crystal & space group & case & method & remark & static dielectric constant \\
\hline
monoclinic MgV$_2$S$_5$O & Cm, No. 8 & - & GGA-PBEsol & doubtful & 38 \\
tetragonal Rb$_3$K$_2$AgO$_2$Te & P$\bar{4}$m2, No. 115 & - & GGA-PBEsol & - & 8 \\
layered hexagonal MgMoN$_2$ & - & uniaxial strain ∥ [0001]: +2% & AM05 & - & 16 \\
monoclinic rubidium strontium cadmium sulfide (Rb$_2$SrCd$_2$S$_4$) & C2/m, No. 12 & - & r²SCAN & - & 10 \\